DFT results

Within r2SCAN+rVV10 shifted to the HSE06 gap, Fr2CaBr2Cl2 in I4/mmm, tetragonal is found to have a direct absorption onset at α = 1 μm⁻¹ of 5.76 eV, a computed excess of the optical onset over the energy gap of 0.09 eV, a direct absorption onset at α = 10 μm⁻¹ of 6.58 eV, a direct optical absorption coefficient α at λ = 589 nm of 0.00 per μm and a theoretical maximum power conversion efficiency of a 0.5 μm thick solar cell from direct absorption of 0.0 %.